BaSrC4 (P-1) by HSE06 hybrid DFT (remark: doubtful: it includes the strain energy of another functional's geometry) -> mixing energy relative to BaC2 and SrC2 in the C2/c structure 0.991 meV/atom